{"formula": "CsCuF4 (cesium copper fluoride)", "sg": "I4/mcm, tetragonal", "xc": "r2SCAN+U", "density [g/cm³]": 3.85, "energy above competing phases [meV/atom]": 59}